Simulation summary

rev-vdW-DF2 run on B2S2O9 (C2), biaxial ε_∥ = +0.5%, (001) plane finished: volume = 11 Å³ per atom
r²SCAN run on V3Cr3Sb2 (R32), at 10 GPa finished: volume = 13 Å³ per atom
GGA-PBEsol run on ScCu2Zn (Fm-3m) finished: volume = 14 Å³ per atom
vdW-DF3-opt2 run on TiPt2Al (P4/mmm) finished: volume = 15 Å³ per atom